With DFT-PBEsol, we obtain for RhAl (space group P-6m2) a density of electronic states g(E) within roughly 0.2 eV on either side of the Fermi level of 0.707 states/eV per atom and a mean carrier speed at the Fermi energy of 5.021 10⁵ m/s. Calculations on GeSiTiZr (space group No. 6) with LAK yield a density of electronic states g(E) within roughly 0.2 eV on either side of the Fermi level of 0.258 states/eV per atom. Calculations on Fe6Ga2C (space group P4/mmm) (-2.4% biaxial strain in the (100) plane) with DFT-PBEsol yield a density of electronic states g(E) within roughly 0.2 eV on either side of the Fermi level of 0.789 states/eV per atom, a spin polarization near the Fermi level of -54.71 %, a highest spin magnetic moment among all atomic sites of 2.168 Bohr magnetons and an average of the two in-plane principal stresses (tension taken as positive) of -10.76 GPa. With r2SCAN+D3(BJ), we obtain for Ag2GaLi (space group No. 225) (constrained to the LiAg2Al lattice) a density of electronic states g(E) within roughly 0.2 eV on either side of the Fermi level of 0.252 states/eV per atom and a mean carrier speed at the Fermi energy of 13.00 10⁵ m/s.